DD-PBE0 on HSE06 geometries run on diamond cubic Si, point defect Znᵢ, charge +1, spin 1/2, about Td symmetry, nucleus: Si with 4 Si at 2.36 Å, 7.08 Å from the atom with the most spin, mean of 4 alike (remark: probably depends on the cell's size; the isotropic part lacks core polarization) finished: ²⁹Si Fermi contact term = -2.75 MHz, ²⁹Si anisotropic HFCC A_aniso (A∥ = A_iso + 2A_aniso) = 0.01 MHz